DFT results

Within HLE16, P at the S position (P_S) in BeZnS₂ in P4̄m2 (1 in 16) is found to have a calculated largest gap near EF of 3.312 eV and a calculated HOMO-LUMO gap of 0.896 eV. Within DD-PBE0, SnSi5C6 in Pmm2 is found to have a calculated largest gap near EF of 1.767 eV and a calculated HOMO-LUMO gap of 1.767 eV.